When the (010) surface of ScO₂ (scandium dioxide) [C2/m, No. 12] (10.1 Å film) is calculated with EV93, the IP is 4.10 eV.

We ran DFT-HSE06 on AuSn₃Nb₈C₄ [Imm2, No. 44] and found that its theoretical Eg is 0.00 eV.

We ran DFT-r2SCAN on a neutral silicon-on-iron antisite (site 3 of 6) in CoFe₁₄Si [Cmmm, No. 65] (32-atom cell) and found that its mean outward displacement of first-shell atoms from the defect site is 0.002 Å and its maximum atomic displacement in the host lattice is 0.021 Å.

We ran SOGGA on the (101) surface of Hf₅Te₄ [I4/m, No. 87] (7.0 Å film) and found that its average DOS within approximately ±0.2 eV of the Fermi level is 0.810 states/eV per atom.

When the (11-20) surface of ZrVCN [R-3m, No. 166] (7.7 Å film) is calculated with vdW-DF3-opt1, the average DOS within approximately ±0.2 eV of the Fermi level is 0.561 states/eV per atom.

We ran SCAN+rVV10 on neutral interstitial fluorine in PbLi₂K₂O₄ [C2/m, No. 12] (27-atom cell, from the pure elements) (remark: doubtful: it includes the strain energy of another functional's geometry) and found that its defect formation enthalpy ΔHf is -0.95 eV.

When a copper-on-calcium substitution in Sn₂CaSe₃ [C2/m, No. 12] (1 in 5) is calculated with DFT-PBEsol (remark: doubtful: the result may have an error that comes from the set-up or the analysis), the ⟨dNN⟩ (dopant site, 6-fold coordination) is 2.854 Å.

When Cu₆NiCo₃Pt₂ [Cm, No. 8] is calculated with MACE-MPA-0 (machine-learned potential), the formation energy per atom is 0.02 eV per atom.

When a germanium-on-indium substitution in NaCl-type indium monotelluride (1 in 16) is calculated with r2SCAN+SOC, the average DOS within approximately ±0.4 eV of the Fermi level is 0.416 states/eV per atom.

We ran optB88-vdW on Mg4PdBi [C2/c] and found that its average DOS within approximately ±0.4 eV of the Fermi level is 0.311 states/eV per atom.

When the (10-10) surface of Sc3PdAl3Si2 [P-62m] (22.8 Å film) is calculated with DFT-HSE06, the E_vac − EF is 3.27 eV.

When ZnRh₂ [I4/mmm, No. 139] is calculated with DFT-r2SCAN, the theoretical Eg is 0.00 eV.

When Zr₄Se₂TeS₅ [Cm, No. 8] is calculated with r2SCAN+D3(BJ), the formation energy per atom is -1.69 eV per atom.

When the (001) surface of YLa₄Se₅ [I4/m, No. 87] (6.0 Å film) is calculated with HSE12s, the average DOS within approximately ±0.2 eV of the Fermi level is 0.346 states/eV per atom.

We ran MACE-MPA-0 (machine-learned potential) on Zn₄La₄SiGe₃ [C2, No. 5] and found that its formation energy per atom is -0.66 eV per atom.

We ran DFT-r2SCAN on the (001) surface of Co₂Mo [Cmcm, No. 63] (6.1 Å film) and found that its average DOS within approximately ±0.2 eV of the Fermi level is 0.928 states/eV per atom, its spin polarisation of the electronic states near the Fermi level is -9.95 % and its maximum local spin moment is 1.499 μB.

When the (11-20) surface of LaPtSbO6 [P312] (7.9 Å film) is calculated with DFT-HSE06, the theoretical Eg is 2.35 eV.

We ran DFT-r2SCAN on a neutral Ti-on-Rh antisite (next to 4 Rh and 8 Ti) in Ti2TaRh3 [P4/mmm] (24-atom cell) and found that its mean outward displacement of first-shell atoms from the defect site is 0.013 Å and its maximum atomic displacement in the host lattice is 0.095 Å.

We ran EAM (force field) on MoTa₆ [R-3, No. 148] and found that its cell volume per atom is 17.6 Å^3/atom.

When the (11-20) surface of ZnLaPS [R-3m, No. 166] (8.6 Å film) is calculated with DFT-r2SCAN, the IP is 4.42 eV.

We ran PET-MAD-S 1.6 (machine-learned potential) on a neutral arsenic-on-palladium antisite (12-fold site) in Pd₅PtAs [P4/mmm, No. 123] (28-atom cell, from the pure elements) and found that its defect formation enthalpy ΔHf is 0.03 eV.

We ran DFT-PBEsol on a neutral titanium vacancy (site 2 of 3) in WTaTi₃C₅ [R3m, No. 160] (40-atom cell) and found that its average DOS within approximately ±0.4 eV of the Fermi level is 0.300 states/eV per atom.

We ran DFT (LDA) on a neutral silicon vacancy (site 3 of 11) in ordered Ge₀.₀₆₂₅Si₀.₉₃₇₅ [Pmm2, No. 25] (32-atom cell, Ge-rich) (remark: doubtful: it includes the strain energy of another functional's geometry) and found that its defect formation enthalpy ΔHf is 3.50 eV.

When the (11-20) surface of HfZrCSb [P-3m1] (6.8 Å film) is calculated with DFT-PBEsol, the average DOS within approximately ±0.2 eV of the Fermi level is 0.506 states/eV per atom.

We ran DFT-r2SCAN on Ni₃Ir₃GeSi₅ [Pmm2, No. 25] and found that its power reflection coefficient at 589 nm is 47.20 %, its real refractive index (589 nm) is 3.361, its imaginary refractive index (589 nm) is 2.538, its real refractive index (193 nm) is 2.231 and its imaginary refractive index (193 nm) is 2.361.

When Al₂Mg₅Ba [Immm, No. 71] is calculated with MS-PBEl, the average DOS within approximately ±0.4 eV of the Fermi level is 0.407 states/eV per atom.

We ran r2SCAN+SOC on the (001) surface of Pd₄Te [P-42₁c, No. 114] (5.7 Å film) and found that its average DOS within approximately ±0.2 eV of the Fermi level is 0.750 states/eV per atom.

We ran BLYP on Ni substituting for Pd (9-fold site) in CaPd4Al6 [P-6m2] (1 in 12) and found that its average DOS within approximately ±0.4 eV of the Fermi level is 0.351 states/eV per atom.

We ran HSEsol on the (100) surface of CuPdHf [I4mm, No. 107] (8.4 Å film) and found that its theoretical Eg is 0.00 eV.

When LaIrAl2 [Cmcm] is calculated with DFT-PBEsol, the cell volume per atom is 20.1 Å^3/atom.

We ran DFT-HSE06 on Cs2Li3Br5 [C2/m] and found that its length of lattice vector a is 15.78 Å, its b-axis lattice constant is 4.394 Å and its lattice constant c is 10.16 Å.

When BiRh₂La₅ [Fmmm, No. 69] is calculated with DFT-r2SCAN, the length of lattice vector a is 11.60 Å, the b-axis lattice constant is 11.60 Å and the lattice constant c is 14.08 Å.